DFT results

According to HISS+SOC, Bi3PtNi (P21/m) (at 2 GPa) has a density of states within about 0.2 eV of the Fermi energy of 0.403 states/eV per atom.
According to PBEsol, Ti2Fe3Al (P4/mmm) (+3% uniaxial strain along [001]) has a density of states within about 0.2 eV of the Fermi energy of 0.953 states/eV per atom, a strain-induced change in total energy of 9.405 meV per atom and a uniaxial stress (tension positive) of 8.478 GPa.
According to r2SCAN-L, TiMoReTe6 (P3m1) (remark: doubtful) has a density of states within about 0.2 eV of the Fermi energy of 0.399 states/eV per atom.
According to PBEsol, Cu2NiTaTi (P4/nmm) ((110) in-plane biaxial strain of -1.2%) has a density of states within about 0.2 eV of the Fermi energy of 0.532 states/eV per atom, a strain-induced change in total energy of 4.770 meV per atom and an average in-plane stress (tensile positive) of -4.405 GPa.
According to MS-B86bl, RhO2 (R-3m) has a density of states within about 0.2 eV of the Fermi energy of 0.928 states/eV per atom and a mean magnitude of the group velocity on the Fermi surface of 2.114 10⁵ m/s.
According to rMS-RPBEl, AlRu3Mo4 (Pmmm) has a density of states within about 0.2 eV of the Fermi energy of 1.135 states/eV per atom.
At the v2-sregTM level, Sn2TaS2Se4 (C2/m) shows a density of states within about 0.2 eV of the Fermi energy of 0.204 states/eV per atom.
At the r2SCAN level, HfTaSe4 (P-3m1) shows a density of states within about 0.2 eV of the Fermi energy of 0.388 states/eV per atom.
At the LDA level, AlCu4Mg3 (I4/mmm) shows a density of states within about 0.2 eV of the Fermi energy of 0.221 states/eV per atom.
According to r2SCAN, Ga2AuRuLa (P4/nmm) has a density of states within about 0.2 eV of the Fermi energy of 0.707 states/eV per atom.
According to rev-vdW-DF2, MnHgH6 (C2/m) has a density of states within about 0.2 eV of the Fermi energy of 0.152 states/eV per atom, a spin polarization near EF of -50.26 % and a max. atomic spin moment ms of 2.806 Bohr magnetons.
At the r2SCAN level, PtPdLa2Ge2N2 (P-4m2) shows a density of states within about 0.2 eV of the Fermi energy of 0.395 states/eV per atom.
At the r2SCAN level, CdAg (Pm-3m) shows a density of states within about 0.2 eV of the Fermi energy of 0.249 states/eV per atom and a mean magnitude of the group velocity on the Fermi surface of 15.64 10⁵ m/s.
According to BEEF-vdW, Sn2Te2Se (Cmc21) (-2.25% uniaxial deformation along [100], cell otherwise fixed) has a density of states within about 0.2 eV of the Fermi energy of 0.476 states/eV per atom.
According to LDA+SOC, CuPt4Ni3 (P4/mmm) has a density of states within about 0.2 eV of the Fermi energy of 1.605 states/eV per atom, a max. atomic spin moment ms of 0.471 Bohr magnetons and a highest atom-resolved orbital moment mL in absolute value of 0.057 Bohr magnetons.
According to v2-sregTM, Sn2Cd2STe3 (P4mm) (in the unit cell of Pb2Sn2STe3) has a density of states within about 0.2 eV of the Fermi energy of 0.207 states/eV per atom.